DFT results

MoTaSi2C4 [P3m1, no. 156], Ga_Mo defect, sublattice concentration 1/4 / DFT (PBEsol) / density of states within about 0.4 eV of the Fermi level: 0.355 states/eV per atom
B2 VRu [Pm-3m], Cu substituting for V, 25% Cu / DFT (r2SCAN) / density of states within about 0.4 eV of the Fermi level: 0.901 states/eV per atom
Al5CoNb [P4/mmm, no. 123], neutral V_Nb defect, 28-site supercell / TM / density of states within about 0.4 eV of the Fermi level: 0.401 states/eV per atom
RhBa2 [P4_2/mnm, no. 136] / DFT (PBEsol) / density of states within about 0.4 eV of the Fermi level: 0.843 states/eV per atom
Ba4CaInAl5 [P-6m2], neutral Ba vacancy (14-fold site), 44-atom cell / DFT (PBEsol) / density of states within about 0.4 eV of the Fermi level: 0.659 states/eV per atom
ordered AlP0.5As0.5 [R-3m, no. 166] / DFT (r2SCAN) / density of states within about 0.4 eV of the Fermi level: 0.277 states/eV per atom
Ti5Te4 [I4/m, no. 87], Cr_Ti defect (12-fold site), sublattice concentration 1/15 / hybrid DFT (HSE06) / density of states within about 0.4 eV of the Fermi level: 0.530 states/eV per atom
GaIn2Te2Se [I4mm, no. 107], neutral V_Te defect (next to 1 Ga and 5 In), 30-site supercell / DFT (r2SCAN) / density of states within about 0.4 eV of the Fermi level: 0.320 states/eV per atom